First-principles data

crystal; space group; system; method; remark; result
aluminum; I4/mmm, #139; ruthenium on a lattice site (RuAl), doped with 1.56% ruthenium; HISS; -; near-Fermi-level density of states (DOS, window half-width ≈ 0.4 eV) 0.307 states/eV per atom
CsPdTe; C2/m; -; DFT (r2SCAN); -; near-Fermi-level density of states (DOS, window half-width ≈ 0.4 eV) 0.391 states/eV per atom
NbMo3S3Se5; Cm, #8; tellurium dopant on a selenium site (TeSe) (site 3 of 5), on 1 of 10 sublattice sites; DFT (LDA); -; near-Fermi-level density of states (DOS, window half-width ≈ 0.4 eV) 0.349 states/eV per atom
YScPt4Al2; P-6m2, #187; -; SG4; -; near-Fermi-level density of states (DOS, window half-width ≈ 0.4 eV) 0.498 states/eV per atom
BaLaCuO4; I4mm; -; hybrid DFT (HSE06); -; near-Fermi-level density of states (DOS, window half-width ≈ 0.4 eV) 0.199 states/eV per atom
lead dioxide; Pnma, #62; gold dopant on a lead site (AuPb), on 1 of 8 sublattice sites; hybrid DFT (HSE06); -; near-Fermi-level density of states (DOS, window half-width ≈ 0.4 eV) 0.088 states/eV per atom
Ta8RuAlC6; P-6m2, #187; -; DFT (r2SCAN); -; near-Fermi-level density of states (DOS, window half-width ≈ 0.4 eV) 0.347 states/eV per atom
CaIrSn; P31m, #157; neutral tin vacancy (VSn), simulation box of 27 atoms; hybrid DFT (HSE06); -; near-Fermi-level density of states (DOS, window half-width ≈ 0.4 eV) 0.356 states/eV per atom
PtCoO2 delafossite; -; aluminum dopant on a platinum site (AlPt), on 1 of 7 sublattice sites; DFT-PBEsol; doubtful; near-Fermi-level density of states (DOS, window half-width ≈ 0.4 eV) 0.282 states/eV per atom
Tl4Cr2F2ICl5; C2/m; -; DFT-PBEsol; -; "near-Fermi-level density of states (DOS, window half-width ≈ 0.4 eV) 0.213 states/eV per atom; spin polarisation near the Fermi level 81.02 %; maximum phonon frequency at Γ (simulation cell) 463.3 1/cm; maximum site-projected spin moment 3.149 μB; Tl2CrFCl3–Tl2CrFI3 mixing energy (Immm endmembers as reference) 23.29 meV per atom"
MoFeRhNi; I-4m2; neutral Fe vacancy, 36-atom cell; DFT-PBEsol; -; "near-Fermi-level density of states (DOS, window half-width ≈ 0.4 eV) 0.873 states/eV per atom; spin polarisation near the Fermi level -16.13 %; M_tot per cell 17.29 μB; maximum site-projected spin moment 2.187 μB"
Ag6Zn6Sn; C2/m; -; DFT (r2SCAN); -; near-Fermi-level density of states (DOS, window half-width ≈ 0.4 eV) 0.254 states/eV per atom
TaW3S6Se2; Pmm2, #25; -; r2SCAN+rVV10; -; near-Fermi-level density of states (DOS, window half-width ≈ 0.4 eV) 0.207 states/eV per atom
BaPt2Ga2; I4/mmm; K substituting for Ba, 1 in 5; DFT (r2SCAN); -; near-Fermi-level density of states (DOS, window half-width ≈ 0.4 eV) 0.489 states/eV per atom
LuPtAl; Pnma, #62; neutral carbon interstitial defect (C_i), simulation box of 24 atoms; HSE03; -; near-Fermi-level density of states (DOS, window half-width ≈ 0.4 eV) 0.375 states/eV per atom
RhPtGe; F-43m, #216; -; DFT-PBEsol; -; near-Fermi-level density of states (DOS, window half-width ≈ 0.4 eV) 0.349 states/eV per atom
BaNb4O6; P4/mmm, #123; lead dopant on a niobium site (PbNb) (5-fold site), doped with 12.5% lead; optB86b-vdW; -; near-Fermi-level density of states (DOS, window half-width ≈ 0.4 eV) 0.239 states/eV per atom
Ti12SnPb3; Imm2, #44; -; SOGGA11; -; near-Fermi-level density of states (DOS, window half-width ≈ 0.4 eV) 1.243 states/eV per atom
RhPt2B; Pmmn, #59; neutral rhodium vacancy (VRh), simulation box of 32 atoms; r2SCAN+SOC; -; near-Fermi-level density of states (DOS, window half-width ≈ 0.4 eV) 0.628 states/eV per atom
WSi7C8; Pm, #6; boron dopant on a carbon site (BC) (site 2 of 8), on 1 of 16 sublattice sites; rVV10; -; near-Fermi-level density of states (DOS, window half-width ≈ 0.4 eV) 0.176 states/eV per atom
L1₁-ordered PtCu; -; germanium dopant on a platinum site (GePt), on 1 of 16 sublattice sites; DFT (r2SCAN); -; near-Fermi-level density of states (DOS, window half-width ≈ 0.4 eV) 0.478 states/eV per atom
Mo2SeTe3; -; neutral tellurium vacancy (VTe) (site 2 of 3) in a sheet, simulation box of 36 atoms; DFT (LDA); -; near-Fermi-level density of states (DOS, window half-width ≈ 0.4 eV) 0.277 states/eV per atom
BaLaMn2S5; P4/mmm, #123; -; hybrid DFT (HSE06); not the ground state; "near-Fermi-level density of states (DOS, window half-width ≈ 0.4 eV) 0.128 states/eV per atom; spin polarisation near the Fermi level 97.88 %; maximum site-projected spin moment 4.216 μB"
cubic perovskite BaNbO3; Pm-3m, #221; yttrium dopant on a barium site (YBa), on 1 of 8 sublattice sites; hybrid DFT (HSE06); doubtful; near-Fermi-level density of states (DOS, window half-width ≈ 0.4 eV) 0.247 states/eV per atom